Computed values

Sc5S7 (C2/m), Se substituting for S (site 4 of 4), substitution level 1/21 | vdW-DF-cx (remark: doubtful: it includes the strain energy of another functional's geometry) | substitution energy: 0.7 eV
Cu2Sr3BaAs2O2 (Pm) | MACE-MPA-0 (machine-learned potential) | energy of formation: -1.5 eV/atom
RuRh2Pd (R-3m) | optB86b-vdW (remark: doubtful: it includes the strain energy of another functional's geometry) | energy of formation: 0.0 eV/atom
Hf3Zr3GaBi2 (P-62m), (10-10) surface, 6.6 Å film | HSE06 hybrid DFT | calculated band gap: 0.0 eV